Calculated properties

[r2SCAN] Y₃Ir₂Cu₂Si₄ (space group Immm): cell volume per atom = 17.6 Å³ per atom
[r2SCAN] LaRh₂SbAs (space group P4/nmm): average QTAIM atomic volume of La = 21.6 Å³, average QTAIM atomic volume of Rh = 19.6 Å³, average QTAIM atomic volume of Sb = 22.7 Å³, average QTAIM atomic volume of As = 17.8 Å³